First-principles data

- orthorhombic BaSi2 (space group Pnma): PBEsol, with HSE06's band energies conduction-band valley factor 2.1
- RbTl2NbO4 (space group Imm2): PBEsol, with HSE06's band energies conduction-band valley factor 1.3